Relaxed structures from a DFT study of Zr at the coincidence interface of Mo(110) with TiN(001)

They can include metastable forms and reference structures, such as a clean host or a free molecule. Learned potentials proposed many of the starting structures, and made any amorphous part.

A periodic cell (Mo69N40Ti40Zr), relaxed in r2SCAN with the first 32 atoms held:
150
Lattice="8.1857 0 0 1.819 10.29 0 0 0 22.2019" pbc="T T T"
N 4.09 0.006 18.455
N 6.087 2.063 18.514
N 3.911 8.24 18.514
N 8.182 0.006 18.633
Ti 6.169 0.065 18.627
Ti 4.034 2.012 18.583
Ti 6.021 4.099 18.626
Ti 3.978 6.204 18.626
Ti 5.964 8.291 18.583
Ti 3.829 10.238 18.627
N 2.019 2.012 18.674
Ti 8.172 2.114 18.725
N 4.009 4.093 18.707
N 8.087 4.115 18.713
Ti 1.993 4.153 18.685
N 1.911 6.188 18.713
N 5.989 6.21 18.707
Ti 8.005 6.15 18.685
Ti 1.826 8.189 18.725
N 7.979 8.291 18.674
Mo 4.085 3.926 20.912
Mo 5.914 6.377 20.912
Mo 2.296 1.406 21.02
Mo 7.702 8.897 21.02
Mo 7.676 1.219 21.227
Mo 5.025 1.287 21.184
Mo 6.89 3.856 21.203
Mo 3.109 6.447 21.203
Mo 4.973 9.016 21.184
Mo 2.322 9.084 21.227
Mo 1.296 3.853 21.275
Mo 8.702 6.45 21.275
Mo 3.182 2.588 1.116
Mo 5.884 2.564 1.105
Mo 2.307 5.127 1.149
Mo 5.006 5.132 1.097
Mo 4.122 7.707 1.098
Mo 6.824 7.683 1.113
Mo 5.912 10.283 1.07
Mo 1.374 0.031 1.161
Mo 0.459 2.535 1.175
Mo 7.7 5.143 1.153
Mo 9.544 7.734 1.172
Mo 8.631 10.24 1.161
Mo 2.295 1.261 3.354
Mo 5.003 1.263 3.363
Mo 7.723 1.262 3.369
Mo 1.372 3.825 3.37
Mo 4.104 3.832 3.357
Mo 6.811 3.829 3.366
Mo 3.199 6.406 3.351
Mo 5.909 6.406 3.356
Mo 8.644 6.404 3.359
Mo 2.289 8.983 3.37
Mo 5.019 8.98 3.356
Mo 7.719 8.985 3.354
Mo 0.473 2.536 5.561
Mo 3.216 2.523 5.619
Mo 5.923 2.537 5.587
Mo 2.287 5.105 5.567
Mo 5.011 5.107 5.596
Mo 7.737 5.111 5.567
Mo 1.369 7.675 5.557
Mo 4.108 7.663 5.561
Mo 6.825 7.669 5.585
Mo 3.195 10.241 5.561
Mo 5.908 10.245 5.581
Mo 8.622 10.257 5.608
Mo 7.812 1.178 7.793
Mo 2.227 1.255 7.791
Mo 1.363 3.78 7.809
Mo 6.913 3.84 7.779
Mo 3.126 6.354 7.763
Mo 5.93 6.36 7.837
Mo 8.683 6.42 7.777
Mo 4.959 8.879 7.82
Mo 7.747 8.873 7.793
Mo 2.298 8.954 7.78
Mo 4.096 3.915 7.854
Zr 5.03 1.239 8.166
Mo 3.675 10.125 9.943
Mo 3.394 2.419 10.015
Mo 8.246 2.446 9.974
Mo 1.655 7.904 10.041
Mo 6.221 8.299 10.045
Mo 8.52 10.118 9.987
Mo 5.794 4.156 10.101
Mo 2.049 4.628 10.103
Mo 7.778 5.893 10.109
Mo 4.247 6.324 10.086
Ti 4.08 0.051 11.987
Ti 0.014 0.03 12.15
N 6.151 0.033 12.117
N 3.998 2.096 12.126
Ti 6.064 2.081 12.068
Ti 3.912 8.274 12.142
N 2.034 0.034 12.162
Ti 1.951 2.104 12.168
N 8.116 2.096 12.178
Ti 8.07 4.14 12.196
Ti 3.966 4.183 12.222
Ti 5.988 6.21 12.238
N 1.861 8.24 12.218
Ti 7.993 8.229 12.169
N 5.966 8.286 12.213
N 6.01 4.131 12.253
N 1.921 4.181 12.274
Ti 1.889 6.216 12.281
N 3.95 6.236 12.26
N 8.019 6.188 12.288
N 4.084 0.032 14.223
Ti 2.04 0.023 14.278
Ti 6.127 0.035 14.259
N 8.172 0.027 14.294
N 1.988 2.082 14.32
Ti 4.031 2.074 14.279
N 6.079 2.08 14.257
Ti 8.123 2.083 14.294
Ti 6.026 4.121 14.341
Ti 1.851 8.26 14.325
N 3.902 8.264 14.298
Ti 5.953 8.283 14.304
N 7.995 8.261 14.328
Ti 1.943 4.144 14.37
N 3.985 4.141 14.358
N 8.076 4.139 14.359
N 1.898 6.2 14.381
Ti 3.954 6.211 14.358
N 5.99 6.2 14.364
Ti 8.025 6.194 14.378
N 2.037 0.017 16.445
Ti 4.087 0.02 16.44
N 6.135 0.018 16.44
N 4.039 2.069 16.445
Ti 8.177 0.02 16.478
Ti 1.986 2.063 16.499
Ti 6.094 2.062 16.456
N 8.135 2.069 16.482
N 1.944 4.128 16.534
Ti 3.99 4.12 16.529
N 6.043 4.131 16.495
Ti 8.092 4.117 16.519
Ti 1.895 6.2 16.509
N 3.946 6.189 16.504
Ti 6.001 6.196 16.532
N 8.044 6.194 16.537
N 1.854 8.255 16.495
Ti 3.896 8.262 16.462
N 5.952 8.253 16.452
Ti 8.005 8.263 16.511

A periodic cell (Mo69N40Ti40Zr), relaxed in r2SCAN with the first 32 atoms held:
150
Lattice="8.1857 0 0 1.819 10.29 0 0 0 22.2019" pbc="T T T"
N 4.09 0.006 18.455
N 6.087 2.063 18.514
N 3.911 8.24 18.514
N 8.182 0.006 18.633
Ti 6.169 0.065 18.627
Ti 4.034 2.012 18.583
Ti 6.021 4.099 18.626
Ti 3.978 6.204 18.626
Ti 5.964 8.291 18.583
Ti 3.829 10.238 18.627
N 2.019 2.012 18.674
Ti 8.172 2.114 18.725
N 4.009 4.093 18.707
N 8.087 4.115 18.713
Ti 1.993 4.153 18.685
N 1.911 6.188 18.713
N 5.989 6.21 18.707
Ti 8.005 6.15 18.685
Ti 1.826 8.189 18.725
N 7.979 8.291 18.674
Mo 4.085 3.926 20.912
Mo 5.914 6.377 20.912
Mo 2.296 1.406 21.02
Mo 7.702 8.897 21.02
Mo 7.676 1.219 21.227
Mo 5.025 1.287 21.184
Mo 6.89 3.856 21.203
Mo 3.109 6.447 21.203
Mo 4.973 9.016 21.184
Mo 2.322 9.084 21.227
Mo 1.296 3.853 21.275
Mo 8.702 6.45 21.275
Mo 4.089 0.01 1.062
Mo 3.173 2.606 1.111
Mo 5.878 2.585 1.096
Mo 2.299 5.147 1.148
Mo 4.995 5.151 1.092
Mo 7.692 5.162 1.147
Mo 4.115 7.726 1.097
Mo 6.815 7.7 1.11
Mo 1.366 0.05 1.155
Mo 0.453 2.557 1.167
Mo 9.537 7.753 1.169
Mo 8.624 10.259 1.156
Mo 2.282 1.301 3.341
Mo 4.984 1.302 3.348
Mo 4.094 3.873 3.347
Mo 6.802 3.869 3.35
Mo 3.184 6.442 3.349
Mo 5.898 6.445 3.348
Mo 7.703 9.022 3.347
Mo 7.711 1.298 3.368
Mo 1.352 3.869 3.361
Mo 8.629 6.447 3.359
Mo 2.274 9.015 3.363
Mo 4.993 9.018 3.353
Mo 9.522 7.73 5.545
Mo 1.352 0.013 5.588
Mo 4.078 0.016 5.563
Mo 6.787 0.022 5.571
Mo 3.17 2.587 5.588
Mo 5.893 2.591 5.568
Mo 8.634 2.584 5.567
Mo 2.273 5.153 5.555
Mo 4.995 5.157 5.583
Mo 7.714 5.161 5.574
Mo 4.099 7.725 5.552
Mo 6.795 7.735 5.589
Mo 3.121 6.414 7.73
Mo 2.279 9.087 7.684
Mo 2.29 1.332 7.779
Mo 7.716 1.296 7.806
Mo 5.011 1.359 7.832
Mo 1.334 3.85 7.793
Mo 4.088 3.9 7.82
Mo 6.876 3.873 7.763
Mo 5.89 6.418 7.821
Mo 8.632 6.463 7.757
Mo 7.694 9.026 7.778
Mo 4.948 8.972 7.865
Mo 6.337 0.172 9.968
Mo 8.387 2.415 10.006
Zr 1.69 7.911 9.963
Mo 6.274 8.248 10.021
Mo 3.646 10.237 9.988
Mo 3.746 2.009 10.053
Mo 5.732 4.001 10.069
Mo 2.235 4.469 10.089
Mo 7.794 5.724 10.058
Mo 4.267 6.208 10.081
Ti 4.103 -0.001 12.075
Ti 8.185 0.008 12.141
Ti 2.004 2.086 12.15
Ti 6.097 2.057 12.146
N 2.038 0.002 12.173
N 6.154 0.01 12.178
N 4.035 2.044 12.217
N 8.155 2.073 12.193
Ti 4.007 4.121 12.218
Ti 8.106 4.11 12.202
Ti 6.02 6.158 12.221
N 1.861 8.216 12.207
Ti 3.93 8.237 12.18
N 5.979 8.242 12.195
Ti 7.998 8.217 12.189
N 1.97 4.136 12.268
N 6.046 4.091 12.257
Ti 1.907 6.167 12.267
N 3.979 6.192 12.251
N 8.045 6.151 12.251
N 0.003 0.005 14.298
Ti 2.045 0.002 14.278
N 4.096 0.003 14.255
Ti 6.145 0.012 14.286
Ti 4.045 2.046 14.308
N 2.001 2.06 14.325
N 6.098 2.058 14.292
Ti 8.147 2.062 14.307
Ti 3.969 6.186 14.344
Ti 1.865 8.238 14.304
N 3.914 8.239 14.3
Ti 5.962 8.248 14.303
N 8.007 8.235 14.329
Ti 1.966 4.12 14.37
N 4.005 4.117 14.364
Ti 6.045 4.104 14.357
N 8.098 4.118 14.359
N 1.914 6.175 14.372
N 6.008 6.176 14.36
Ti 8.044 6.17 14.36
N 2.042 0.005 16.448
Ti 4.09 0.006 16.445
N 6.142 0.004 16.449
Ti 8.185 0.005 16.491
Ti 1.989 2.054 16.515
N 4.045 2.06 16.456
Ti 6.104 2.052 16.461
N 8.143 2.058 16.489
N 1.953 4.117 16.535
Ti 3.996 4.114 16.538
N 6.052 4.121 16.503
Ti 8.102 4.109 16.516
Ti 1.902 6.187 16.51
N 3.954 6.177 16.499
Ti 6.01 6.185 16.536
N 8.051 6.181 16.53
N 1.859 8.242 16.501
Ti 3.897 8.247 16.459
N 5.958 8.239 16.454
Ti 8.014 8.247 16.511

A periodic cell (Mo69N40Ti40Zr), relaxed in r2SCAN with the first 32 atoms held:
150
Lattice="8.1857 0 0 1.819 10.29 0 0 0 22.2019" pbc="T T T"
N 4.09 0.006 18.455
N 6.087 2.063 18.514
N 3.911 8.24 18.514
N 8.182 0.006 18.633
Ti 6.169 0.065 18.627
Ti 4.034 2.012 18.583
Ti 6.021 4.099 18.626
Ti 3.978 6.204 18.626
Ti 5.964 8.291 18.583
Ti 3.829 10.238 18.627
N 2.019 2.012 18.674
Ti 8.172 2.114 18.725
N 4.009 4.093 18.707
N 8.087 4.115 18.713
Ti 1.993 4.153 18.685
N 1.911 6.188 18.713
N 5.989 6.21 18.707
Ti 8.005 6.15 18.685
Ti 1.826 8.189 18.725
N 7.979 8.291 18.674
Mo 4.085 3.926 20.912
Mo 5.914 6.377 20.912
Mo 2.296 1.406 21.02
Mo 7.702 8.897 21.02
Mo 7.676 1.219 21.227
Mo 5.025 1.287 21.184
Mo 6.89 3.856 21.203
Mo 3.109 6.447 21.203
Mo 4.973 9.016 21.184
Mo 2.322 9.084 21.227
Mo 1.296 3.853 21.275
Mo 8.702 6.45 21.275
Mo 4.089 0.015 1.064
Mo 3.177 2.615 1.107
Mo 5.88 2.592 1.094
Mo 2.301 5.155 1.149
Mo 5 5.161 1.093
Mo 7.696 5.168 1.146
Mo 4.116 7.731 1.096
Mo 6.821 7.707 1.109
Mo 1.37 0.056 1.155
Mo 0.457 2.562 1.167
Mo 9.541 7.759 1.169
Mo 8.628 10.264 1.154
Mo 2.282 1.308 3.344
Mo 4.99 1.313 3.344
Mo 4.093 3.882 3.346
Mo 5.898 6.453 3.343
Mo 7.711 9.031 3.347
Mo 7.716 1.31 3.364
Mo 1.359 3.883 3.353
Mo 6.811 3.882 3.352
Mo 3.189 6.454 3.352
Mo 8.633 6.459 3.363
Mo 2.282 9.024 3.362
Mo 5.006 9.021 3.351
Mo 4.078 0.039 5.547
Mo 1.374 0.025 5.579
Mo 6.815 0.03 5.558
Mo 3.173 2.615 5.577
Mo 5.894 2.614 5.551
Mo 8.639 2.596 5.568
Mo 2.272 5.178 5.566
Mo 5 5.182 5.585
Mo 7.719 5.176 5.566
Mo 4.096 7.749 5.568
Mo 6.813 7.747 5.599
Mo 9.546 7.748 5.559
Mo 7.748 1.327 7.739
Mo 7.683 8.999 7.703
Mo 2.286 1.333 7.786
Mo 4.99 1.416 7.758
Mo 1.338 3.887 7.779
Mo 4.08 3.936 7.815
Mo 6.878 3.903 7.774
Mo 5.894 6.418 7.82
Mo 3.114 6.46 7.768
Mo 8.648 6.494 7.809
Mo 2.262 9.065 7.79
Mo 4.975 9.005 7.863
Zr 6.373 0.142 9.944
Mo 8.417 2.454 9.991
Mo 1.698 7.857 9.99
Mo 6.227 8.177 10.048
Mo 3.611 10.182 9.964
Mo 3.748 2.043 10.055
Mo 5.728 3.966 10.071
Mo 2.235 4.441 10.084
Mo 7.817 5.749 10.081
Mo 4.266 6.247 10.08
Ti 3.908 8.224 12.133
Ti 5.905 10.276 12.121
N 6.155 0 12.194
N 4.025 2.04 12.218
Ti 1.997 2.071 12.154
Ti 6.09 2.059 12.208
N 8.154 2.066 12.184
Ti 3.996 4.122 12.214
Ti 8.103 4.1 12.204
Ti 6.012 6.137 12.213
Ti 1.903 6.167 12.203
N 1.861 8.206 12.192
N 5.973 8.224 12.204
Ti 8.012 8.197 12.16
Ti 1.835 10.278 12.181
N 3.853 10.277 12.168
N 1.965 4.125 12.279
N 6.04 4.083 12.257
N 8.045 6.143 12.261
N 3.969 6.185 12.257
Ti 4.038 2.043 14.301
N 1.997 2.053 14.327
N 6.093 2.052 14.308
Ti 8.145 2.057 14.302
Ti 1.862 8.22 14.304
N 3.91 8.229 14.29
Ti 5.96 8.235 14.294
N 8.004 8.224 14.325
N 1.82 10.284 14.305
Ti 3.862 10.277 14.287
N 5.91 10.283 14.264
Ti 7.962 10.286 14.287
Ti 1.961 4.12 14.374
N 3.999 4.112 14.364
Ti 6.041 4.103 14.361
N 8.094 4.111 14.361
N 1.91 6.169 14.356
Ti 3.961 6.183 14.351
N 6.003 6.17 14.359
Ti 8.043 6.163 14.363
Ti 4.09 0.001 16.444
N 2.041 0.002 16.451
N 6.141 0 16.462
Ti 8.185 -0.001 16.484
Ti 6.103 2.05 16.458
Ti 1.987 2.05 16.517
N 4.042 2.057 16.456
N 8.142 2.054 16.489
N 1.95 4.114 16.537
Ti 3.993 4.112 16.539
N 6.049 4.118 16.503
Ti 8.101 4.106 16.516
Ti 1.9 6.186 16.512
N 3.951 6.175 16.5
Ti 6.008 6.182 16.536
N 8.05 6.178 16.531
N 1.859 8.237 16.488
Ti 3.899 8.243 16.462
N 5.957 8.236 16.452
Ti 8.012 8.241 16.517

A periodic cell (Mo69N40Ti40Zr), relaxed in r2SCAN with the first 32 atoms held:
150
Lattice="8.1857 0 0 1.819 10.29 0 0 0 22.2019" pbc="T T T"
N 4.09 0.006 18.455
N 6.087 2.063 18.514
N 3.911 8.24 18.514
N 8.182 0.006 18.633
Ti 6.169 0.065 18.627
Ti 4.034 2.012 18.583
Ti 6.021 4.099 18.626
Ti 3.978 6.204 18.626
Ti 5.964 8.291 18.583
Ti 3.829 10.238 18.627
N 2.019 2.012 18.674
Ti 8.172 2.114 18.725
N 4.009 4.093 18.707
N 8.087 4.115 18.713
Ti 1.993 4.153 18.685
N 1.911 6.188 18.713
N 5.989 6.21 18.707
Ti 8.005 6.15 18.685
Ti 1.826 8.189 18.725
N 7.979 8.291 18.674
Mo 4.085 3.926 20.912
Mo 5.914 6.377 20.912
Mo 2.296 1.406 21.02
Mo 7.702 8.897 21.02
Mo 7.676 1.219 21.227
Mo 5.025 1.287 21.184
Mo 6.89 3.856 21.203
Mo 3.109 6.447 21.203
Mo 4.973 9.016 21.184
Mo 2.322 9.084 21.227
Mo 1.296 3.853 21.275
Mo 8.702 6.45 21.275
Mo 4.089 0.018 1.062
Mo 3.176 2.617 1.109
Mo 5.877 2.594 1.094
Mo 2.301 5.155 1.149
Mo 4.999 5.16 1.091
Mo 7.695 5.168 1.148
Mo 4.115 7.731 1.095
Mo 6.819 7.707 1.106
Mo 1.369 0.059 1.153
Mo 0.454 2.566 1.172
Mo 9.54 7.76 1.168
Mo 8.627 10.268 1.153
Mo 2.283 1.313 3.342
Mo 4.994 1.318 3.349
Mo 5.896 6.459 3.346
Mo 5 9.03 3.342
Mo 7.708 9.035 3.345
Mo 7.712 1.319 3.356
Mo 1.358 3.884 3.362
Mo 4.094 3.885 3.351
Mo 6.805 3.887 3.358
Mo 3.188 6.452 3.352
Mo 8.634 6.458 3.356
Mo 2.276 9.033 3.357
Mo 4.077 0.05 5.541
Mo 4.082 7.758 5.545
Mo 6.803 0.034 5.579
Mo 1.351 0.054 5.563
Mo 3.184 2.617 5.596
Mo 5.898 2.608 5.574
Mo 8.642 2.603 5.566
Mo 2.268 5.187 5.572
Mo 4.998 5.184 5.604
Mo 7.715 5.181 5.563
Mo 6.812 7.736 5.564
Mo 9.536 7.749 5.554
Mo 4.928 9.05 7.697
Mo 7.738 9.075 7.704
Mo 2.291 1.343 7.792
Mo 7.745 1.323 7.787
Mo 1.327 3.886 7.78
Mo 4.076 3.912 7.841
Mo 6.881 3.909 7.777
Mo 5.859 6.417 7.784
Mo 3.095 6.464 7.778
Mo 8.621 6.531 7.801
Mo 2.263 9.076 7.787
Mo 5.029 1.362 7.861
Mo 6.467 0.189 9.964
Mo 8.378 2.403 10.012
Mo 1.66 7.897 9.978
Zr 6.246 8.245 9.954
Mo 3.576 10.227 9.979
Mo 3.769 1.973 10.06
Mo 5.738 4.016 10.086
Mo 2.23 4.423 10.108
Mo 7.936 5.686 10.082
Mo 4.154 6.154 10.123
Ti 6.099 2.043 12.143
Ti 2.003 2.07 12.141
Ti 1.821 10.279 12.129
Ti 5.911 10.286 12.138
N 4.039 2.029 12.222
N 8.157 2.06 12.206
Ti 4.007 4.095 12.241
Ti 8.101 4.091 12.226
Ti 6.02 6.143 12.241
N 8.053 6.137 12.245
Ti 1.904 6.168 12.215
N 1.865 8.211 12.183
Ti 3.917 8.224 12.163
N 5.98 8.229 12.205
Ti 8.023 8.201 12.189
N 3.847 10.279 12.173
N 7.979 10.288 12.159
N 1.972 4.117 12.285
N 6.045 4.08 12.258
N 3.965 6.177 12.261
N 2 2.05 14.329
Ti 4.043 2.038 14.315
N 6.097 2.046 14.296
Ti 8.149 2.051 14.317
Ti 3.962 6.178 14.344
Ti 1.864 8.224 14.307
N 3.911 8.229 14.296
Ti 5.963 8.234 14.299
N 8.009 8.225 14.328
N 1.821 10.282 14.296
Ti 3.859 10.28 14.277
N 5.914 10.283 14.264
Ti 7.967 10.289 14.272
Ti 1.964 4.114 14.375
N 4.004 4.109 14.37
Ti 6.045 4.097 14.355
N 8.097 4.109 14.364
N 1.914 6.166 14.361
N 6.006 6.165 14.365
Ti 8.048 6.16 14.355
N 2.041 0 16.447
Ti 4.091 0 16.442
N 6.143 -0.001 16.447
Ti 1.989 2.049 16.521
Ti 6.104 2.046 16.464
N 4.045 2.055 16.458
N 8.143 2.052 16.493
N 1.952 4.112 16.537
Ti 3.996 4.11 16.536
N 6.051 4.116 16.502
Ti 8.102 4.104 16.514
Ti 1.902 6.185 16.515
N 3.953 6.174 16.499
Ti 6.009 6.181 16.536
N 8.051 6.176 16.53
N 1.86 8.236 16.489
Ti 3.899 8.242 16.461
N 5.958 8.234 16.462
Ti 8.014 8.241 16.511
Ti 10.003 10.289 16.492

A periodic cell (Mo69N40Ti40Zr), relaxed in r2SCAN with the first 32 atoms held:
150
Lattice="8.1857 0 0 1.819 10.29 0 0 0 22.2019" pbc="T T T"
N 4.09 0.006 18.455
N 6.087 2.063 18.514
N 3.911 8.24 18.514
N 8.182 0.006 18.633
Ti 6.169 0.065 18.627
Ti 4.034 2.012 18.583
Ti 6.021 4.099 18.626
Ti 3.978 6.204 18.626
Ti 5.964 8.291 18.583
Ti 3.829 10.238 18.627
N 2.019 2.012 18.674
Ti 8.172 2.114 18.725
N 4.009 4.093 18.707
N 8.087 4.115 18.713
Ti 1.993 4.153 18.685
N 1.911 6.188 18.713
N 5.989 6.21 18.707
Ti 8.005 6.15 18.685
Ti 1.826 8.189 18.725
N 7.979 8.291 18.674
Mo 4.085 3.926 20.912
Mo 5.914 6.377 20.912
Mo 2.296 1.406 21.02
Mo 7.702 8.897 21.02
Mo 7.676 1.219 21.227
Mo 5.025 1.287 21.184
Mo 6.89 3.856 21.203
Mo 3.109 6.447 21.203
Mo 4.973 9.016 21.184
Mo 2.322 9.084 21.227
Mo 1.296 3.853 21.275
Mo 8.702 6.45 21.275
Mo 4.086 0.016 1.065
Mo 3.171 2.61 1.111
Mo 5.874 2.59 1.095
Mo 2.298 5.154 1.149
Mo 4.993 5.157 1.092
Mo 7.69 5.166 1.146
Mo 4.115 7.731 1.094
Mo 6.816 7.708 1.109
Mo 1.363 0.054 1.16
Mo 0.453 2.561 1.169
Mo 9.534 7.76 1.166
Mo 8.621 10.268 1.154
Mo 4.092 3.881 3.347
Mo 3.175 6.46 3.349
Mo 5.889 6.46 3.343
Mo 2.28 1.311 3.35
Mo 4.983 1.31 3.353
Mo 7.705 1.311 3.368
Mo 1.351 3.878 3.356
Mo 6.8 3.88 3.35
Mo 8.626 6.459 3.354
Mo 2.275 9.036 3.354
Mo 4.992 9.03 3.35
Mo 7.703 9.033 3.353
Mo 2.277 5.17 5.547
Mo 7.7 5.168 5.538
Mo 1.347 0.035 5.591
Mo 4.076 0.035 5.569
Mo 6.794 0.03 5.59
Mo 3.168 2.606 5.589
Mo 5.887 2.607 5.576
Mo 8.635 2.597 5.561
Mo 4.981 5.181 5.573
Mo 4.078 7.752 5.557
Mo 6.782 7.755 5.576
Mo 9.52 7.752 5.566
Mo 8.677 6.537 7.647
Mo 6.854 3.905 7.742
Mo 2.282 1.343 7.804
Mo 7.714 1.309 7.811
Mo 5.02 1.364 7.835
Mo 1.306 3.878 7.764
Mo 4.062 3.931 7.815
Mo 5.862 6.443 7.788
Mo 3.105 6.46 7.786
Mo 4.944 9.014 7.825
Mo 7.684 9.032 7.814
Mo 2.262 9.092 7.785
Mo 6.403 0.146 9.967
Mo 8.396 2.425 10.015
Zr 7.866 5.795 10.002
Mo 1.728 7.935 10.007
Mo 6.167 8.301 10.046
Mo 3.617 10.139 9.988
Mo 3.797 1.995 10.067
Mo 5.7 3.905 10.075
Mo 2.281 4.307 10.1
Mo 4.284 6.224 10.077
Ti 3.925 8.224 12.132
Ti 8.011 8.206 12.147
Ti 1.83 10.286 12.114
Ti 5.921 10.279 12.097
N 4.049 2.026 12.234
Ti 6.11 2.036 12.153
Ti 2.014 2.061 12.157
N 8.164 2.062 12.195
Ti 4.019 4.112 12.231
Ti 6.009 6.149 12.237
Ti 1.928 6.168 12.217
N 1.867 8.214 12.189
N 5.976 8.236 12.217
N 3.859 10.274 12.186
N 7.983 10.282 12.174
N 1.983 4.117 12.274
N 6.049 4.08 12.256
Ti 8.108 4.089 12.266
N 8.052 6.137 12.256
N 3.98 6.182 12.252
Ti 4.048 2.036 14.318
N 6.103 2.048 14.298
Ti 8.155 2.046 14.318
N 2.006 2.05 14.33
Ti 1.865 8.227 14.295
N 3.916 8.23 14.29
Ti 5.968 8.24 14.302
N 8.012 8.227 14.32
N 1.825 10.282 14.291
Ti 3.864 10.277 14.29
N 5.919 10.282 14.259
Ti 7.973 10.287 14.286
Ti 1.972 4.116 14.365
N 4.01 4.109 14.366
Ti 6.048 4.097 14.356
N 8.102 4.107 14.368
N 1.917 6.17 14.36
Ti 3.965 6.182 14.35
N 6.009 6.169 14.363
Ti 8.053 6.168 14.354
Ti 4.095 0 16.443
Ti 0.001 -0.001 16.49
N 2.044 0.001 16.452
Ti 1.993 2.049 16.516
Ti 6.106 2.048 16.462
N 4.048 2.056 16.46
N 8.146 2.052 16.495
N 1.955 4.114 16.533
Ti 3.999 4.112 16.538
N 6.053 4.117 16.502
Ti 8.103 4.105 16.507
Ti 1.902 6.186 16.514
N 3.955 6.175 16.5
Ti 6.011 6.183 16.536
N 8.053 6.178 16.537
N 1.862 8.237 16.486
Ti 3.9 8.243 16.462
N 5.96 8.235 16.454
Ti 8.016 8.24 16.515
N 7.964 10.289 16.451

A periodic cell (Mo69N40Ti40Zr), relaxed in r2SCAN with the first 32 atoms held:
150
Lattice="8.1857 0 0 1.819 10.29 0 0 0 22.2019" pbc="T T T"
N 4.09 0.006 18.455
N 6.087 2.063 18.514
N 3.911 8.24 18.514
N 8.182 0.006 18.633
Ti 6.169 0.065 18.627
Ti 4.034 2.012 18.583
Ti 6.021 4.099 18.626
Ti 3.978 6.204 18.626
Ti 5.964 8.291 18.583
Ti 3.829 10.238 18.627
N 2.019 2.012 18.674
Ti 8.172 2.114 18.725
N 4.009 4.093 18.707
N 8.087 4.115 18.713
Ti 1.993 4.153 18.685
N 1.911 6.188 18.713
N 5.989 6.21 18.707
Ti 8.005 6.15 18.685
Ti 1.826 8.189 18.725
N 7.979 8.291 18.674
Mo 4.085 3.926 20.912
Mo 5.914 6.377 20.912
Mo 2.296 1.406 21.02
Mo 7.702 8.897 21.02
Mo 7.676 1.219 21.227
Mo 5.025 1.287 21.184
Mo 6.89 3.856 21.203
Mo 3.109 6.447 21.203
Mo 4.973 9.016 21.184
Mo 2.322 9.084 21.227
Mo 1.296 3.853 21.275
Mo 8.702 6.45 21.275
Mo 4.085 0.018 1.064
Mo 3.17 2.615 1.109
Mo 5.874 2.594 1.095
Mo 2.297 5.158 1.148
Mo 4.993 5.163 1.091
Mo 7.688 5.172 1.146
Mo 4.111 7.735 1.099
Mo 6.814 7.711 1.109
Mo 1.363 0.057 1.159
Mo 8.636 2.565 1.169
Mo 9.534 7.762 1.17
Mo 8.621 10.268 1.155
Mo 2.276 1.311 3.345
Mo 4.083 3.891 3.345
Mo 6.796 3.888 3.345
Mo 4.979 1.316 3.35
Mo 7.704 1.314 3.364
Mo 1.346 3.887 3.353
Mo 3.174 6.465 3.351
Mo 5.89 6.465 3.35
Mo 8.623 6.471 3.357
Mo 2.269 9.035 3.367
Mo 4.991 9.032 3.358
Mo 7.699 9.039 3.354
Mo 8.633 2.603 5.548
Mo 1.346 0.045 5.591
Mo 4.071 0.04 5.569
Mo 6.791 0.039 5.586
Mo 3.161 2.616 5.576
Mo 5.882 2.604 5.551
Mo 2.256 5.193 5.555
Mo 4.976 5.196 5.571
Mo 7.703 5.187 5.557
Mo 4.076 7.763 5.569
Mo 6.789 7.754 5.6
Mo 9.515 7.764 5.575
Mo 6.907 3.952 7.659
Mo 2.254 1.331 7.769
Mo 7.697 1.327 7.808
Mo 5.002 1.394 7.821
Mo 1.324 3.883 7.782
Mo 4.029 3.925 7.764
Mo 3.085 6.457 7.756
Mo 5.877 6.45 7.823
Mo 8.633 6.539 7.787
Mo 2.243 9.08 7.799
Mo 7.685 9.061 7.804
Mo 4.946 9.015 7.855
Mo 6.394 0.185 9.965
Mo 8.429 2.368 10.023
Zr 5.795 3.881 10.034
Mo 1.681 7.846 9.996
Mo 6.275 8.213 10.008
Mo 3.605 10.18 9.983
Mo 3.703 1.916 10.051
Mo 2.286 4.411 10.086
Mo 7.929 5.778 10.088
Mo 4.181 6.279 10.088
Ti 3.922 8.228 12.141
Ti 8.02 8.204 12.119
Ti 1.832 10.274 12.103
Ti 5.929 10.26 12.08
N 4.049 2.02 12.212
Ti 6.116 2.011 12.217
N 8.177 2.049 12.205
Ti 2.022 2.064 12.168
Ti 8.115 4.093 12.224
Ti 6.022 6.146 12.221
Ti 1.923 6.165 12.199
N 1.866 8.207 12.193
N 5.986 8.221 12.191
N 3.863 10.268 12.182
N 7.985 10.273 12.175
N 1.98 4.118 12.278
Ti 4.01 4.11 12.258
N 6.052 4.071 12.268
N 8.06 6.141 12.251
N 3.976 6.184 12.253
N 2.009 2.048 14.33
Ti 4.05 2.031 14.304
N 6.105 2.041 14.309
Ti 8.159 2.046 14.313
Ti 3.97 6.181 14.34
Ti 1.866 8.222 14.303
N 3.919 8.225 14.286
Ti 5.971 8.232 14.296
N 8.014 8.22 14.313
N 1.829 10.278 14.293
Ti 3.867 10.272 14.287
N 5.922 10.277 14.254
Ti 7.977 10.276 14.295
Ti 1.969 4.115 14.37
N 4.009 4.107 14.375
Ti 6.053 4.099 14.351
N 8.105 4.107 14.368
N 1.919 6.168 14.356
N 6.013 6.166 14.358
Ti 8.052 6.163 14.35
N 2.046 -0.001 16.45
Ti 5.913 10.288 16.444
Ti 1.994 2.048 16.515
Ti 6.107 2.046 16.455
N 4.048 2.054 16.457
N 8.147 2.051 16.493
N 1.955 4.113 16.535
Ti 3.998 4.111 16.537
N 6.054 4.117 16.509
Ti 8.105 4.105 16.516
Ti 1.904 6.185 16.515
N 3.956 6.173 16.498
Ti 6.012 6.18 16.535
N 8.054 6.176 16.527
N 1.863 8.236 16.488
Ti 3.903 8.241 16.457
N 5.962 8.233 16.451
Ti 8.017 8.239 16.514
Ti 1.823 10.287 16.494
N 7.965 10.286 16.452
